Crystal; Space group; System; Theory; Remark; Result
Cu₂MoSe₄; -; W replacing Mo (WMo) in a sheet, site fraction 1/4; DFT (PBEsol); -; conduction band minimum below the vacuum level 4.20 eV
TaBi6O12; R-3; neutral He interstitial, 38-atom cell, from the pure elements; r2SCAN meta-GGA; doubtful: the cells may differ in a second way, such as a distortion that only some of them made, so their differences needn't come from the stated change; ΔEf 0.20 eV
BaSe₂S; P4̄2₁m, #113; Rb replacing Ba (RbBa), site fraction 1/8; HSE06 hybrid DFT; -; "calculated largest Eg near the Fermi energy 1.954 eV; calculated gap between the highest occupied and lowest unoccupied levels 0.000 eV"
(101̄0) CaLa₂Te₃ surface; P3̄m1, #164; 11.7 Å thick; r2SCAN meta-GGA; -; E_vac − EF 3.18 eV
Al2Se3; -; (110) film, about 7 Å thick, with S for the outermost Se; DFT (PBEsol); -; ionisation energy 6.45 eV
Pt₂Cu₃; Pm, #6; -; r2SCAN meta-GGA; -; "length of lattice vector a 6.440 angstrom; unit cell dimension b 2.705 angstrom; c 7.798 angstrom"
Fe₂Co₂Ge; R3̄m, #166; -; r2SCAN meta-GGA; -; "length of lattice vector a 4.006 angstrom; c 12.56 angstrom; crystallographic density Dx 8.623 g/cc; ⟨dNN⟩ 2.444 angstrom; closest atom–atom distance 2.439 angstrom"
ZrTiPdIn; P4mm, #99; -; PET-MAD-S 1.6 (machine-learned potential); -; "elastic stiffness constant C44 58.43 GPa; polycrystalline Poisson's ratio ν (Hill average) 0.347; longitudinal sound velocity vl (polycrystalline) 4.253 km s⁻¹; shear sound speed (polycrystalline) 2.058 km s⁻¹; ΘD (elastic) 260.0 K"